With ωB97M-V//r²SCAN+rVV10, we obtain for butanethiol adsorbed on (101) surface of α-cristobalite SiO2 with an areal chlorine density of 4.9 nm⁻² (1.63 nm² cell) (remark: not checked against measurements) an energy of molecular adsorption, with negative values meaning bound of -0.48 eV.